We ran HSE06 + spin-orbit coupling on ordered Ba0.5Ca0.5Te2 in P4/nbm and found that its intrinsic Seebeck coefficient at 600 K with DOS scattering is 629 μV/K and its intrinsic Seebeck coefficient at 900 K with DOS scattering is 432 μV/K.
We ran r2SCAN + spin-orbit coupling on CB electrons in cesium bismuthide (Cs3Bi) in Fm-3m (remark: The undoped crystal's own electrons and holes change the coefficient by 10 μV/K or more up to 10¹⁸ per cm³ at 900 K, and the second set's often at heavier doping and lower temperature too. Those values hang on the gap, and on giving electrons and holes the same relaxation time. r2SCAN usually makes a gap too narrow. HSE06 gives these bands a gap of 0.54 eV) and found that its Seebeck coefficient at 900 K and a carrier concentration of 1e+18 cm⁻³ is -291 μV/K, its Seebeck coefficient at 900 K and a carrier concentration of 1e+19 cm⁻³ is -253 μV/K and its Seebeck coefficient at 900 K and a carrier concentration of 1e+20 cm⁻³ is -158 μV/K.
We ran r2SCAN + spin-orbit coupling on PtP2S6 in C2 (remark: The undoped crystal's own electrons and holes change the coefficient by 10 μV/K or more up to 10¹⁸ per cm³ at 900 K, and the second set's often at heavier doping and lower temperature too. Those values hang on the gap, and on giving electrons and holes the same relaxation time. r2SCAN usually makes a gap too narrow. HSE06 gives these bands a gap of 1.85 eV) and found that its intrinsic carrier conc. (T = 600 K) is 2.1e+15 cm^-3 and its intrinsic carrier conc. (T = 900 K) is 2.9e+17 cm^-3.
When electrons in Ba3Sb2P in P-62m is calculated with r2SCAN + spin-orbit coupling (remark: The undoped crystal's own electrons and holes change the coefficient by 10 μV/K or more up to 10¹⁸ per cm³ at 600 K and up to 10¹⁹ at 900 K, and the second set's often at heavier doping and lower temperature too. Those values hang on the gap, and on giving electrons and holes the same relaxation time. r2SCAN usually makes a gap too narrow. HSE06 gives these bands a gap of 0.62 eV), the Seebeck coefficient at 300 K and a carrier concentration of 1e+18 cm⁻³ is -446 μV/K, the Seebeck coefficient at 300 K and a carrier concentration of 1e+19 cm⁻³ is -257 μV/K, the Seebeck coefficient at 300 K and a carrier concentration of 1e+20 cm⁻³ is -118 μV/K and the Seebeck coefficient at 300 K and a carrier concentration of 1e+21 cm⁻³ is -23 μV/K.
We ran r2SCAN meta-GGA on Gd3MnAlS7 in P63 (remark: without LO-TO splitting) and found that its highest-frequency Γ mode without LO–TO splitting is 478 1/cm.
When In2AlAsSe3 in Cm (absolute temperature 600 K) is calculated with r2SCAN+rVV10, the Λ_median of heat-carrying phonons is 22 nm, the median group speed of heat-conducting phonon modes is 1.7 km/s and the median phonon lifetime (heat-carrying modes) is 13 ps.
When MnTaO4 in P-1 (absolute temperature 300 K) is calculated with r2SCAN+U, the phonon thermal conductivity along the a axis is 8.4 W/m·K, the b-axis lattice thermal conductivity is 10 W/m·K and the κph ∥ c is 6.6 W/m·K.
We ran HSE06 + spin-orbit coupling on CB electrons in thallium tetrachloroaluminate (TlAlCl4) in Pnma and found that its Seebeck coefficient at 300 K and a carrier concentration of 1e+18 cm⁻³ is -684 μV/K, its Seebeck coefficient at 300 K and a carrier concentration of 1e+19 cm⁻³ is -485 μV/K, its Seebeck coefficient at 300 K and a carrier concentration of 1e+20 cm⁻³ is -289 μV/K and its Seebeck coefficient at 300 K and a carrier concentration of 1e+21 cm⁻³ is -100 μV/K.
We ran r2SCAN meta-GGA on inverse perovskite Ca3SnO (absolute temperature 300 K) and found that its cubic anharmonic force as a percentage of the harmonic force at classical thermal displacements is 13, its percentage contribution of four-phonon processes to the scattering of heat-carrying phonons is 10 and its off-diagonal contribution to lattice thermal conductivity in percent is 4.
We ran HSE06 + spin-orbit coupling on Sr2GaGeN in P21/m and found that its smallest eigenvalue of the σ/τ tensor at zero doping and 300 K is 3.9e-05 ×10¹⁸ per Ω m s, its smallest eigenvalue of the σ/τ tensor at zero doping and 600 K is 0.014 ×10¹⁸ per Ω m s and its smallest eigenvalue of the σ/τ tensor at zero doping and 900 K is 0.12 ×10¹⁸ per Ω m s.
When magnesium indium telluride (MgIn2Te4) in R-3m is calculated with r2SCAN+rVV10, the frequency of the highest phonon mode is 250 1/cm, the highest zone-centre LO frequency is 241 1/cm, the ⟨ωph⟩ is 117 1/cm, the Debye temperature from the mean phonon frequency is 224 K, the maximum phonon gap is 11 1/cm and the zero-point energy (ZPE) is 21.7 meV per atom.
When lanthanum diphosphide (LaP2) in Cc is calculated with r2SCAN meta-GGA, the C44 is 43.8 GPa, the C55 is 44.8 GPa, the C66 is 45.1 GPa, the C15 is 1.9 GPa, the C25 is 1.7 GPa and the C35 is -3.0 GPa.